DFT results

Compound; Symmetry; Functional; Remark; E_mix (ref. Ba2LuAsO6 and Sr2LuAsO6, both Fm-3m) [meV atom⁻¹]
BaSrLuAsO6; F-43m; BLYP; doubtful: the cell and its end members may not have kept one structure; 5.478